r²SCAN gives rhombohedral Ni17Zr2 (R-3m) a site moments (Zr) of -0.14 μB. r²SCAN predicts that tetragonal B2GeMn5 (I4/mcm) has a site moments (Ge) of -0.15 μB and a site moments (B) of -0.17 μB. r²SCAN gives orthorhombic Np2PaS6 (Immm) a site moments (Pa) of 0.09 μB and a site moments (Np) of 3.34 μB. r²SCAN predicts that tetragonal Ge2Sc5Sn (I4/mcm) has a site moments (Sn) of -0.04 μB. r²SCAN predicts that Sc2Si (Pnma) has a site moments (Si) of -0.04 μB. r²SCAN gives tetragonal AlFe4Ni15 (P4/mmm) a site moments (Al) of -0.04 μB. r²SCAN predicts that tetragonal CrNi (P4/mmm) has a site moments (Ni) of 0.22 μB. r²SCAN gives tetragonal CoMnV2 (P4/mmm) a site moments (V) of 0.72 μB, a site moments (Mn) of -1.02 μB and a site moments (Co) of 1.40 μB. r²SCAN+rVV10 predicts that tetragonal (NH4)3KCu2Cl8·4H2O (P-4) has a site moments (Cu) of 0.67 μB. r²SCAN predicts that monoclinic O6RhSr2Ti (C2/m) has a site moments (Rh) of 0.48 μB and a site moments (Ti) of -0.04 μB. r²SCAN predicts that orthorhombic AlCo4Ge (Pmc2_1) has a site moments (Al) of -0.05 μB and a site moments (Ge) of -0.03 μB. r²SCAN+U predicts that monoclinic BrCe2LaO4 (P2/m) has a site moments (Ce) of 0.90 μB.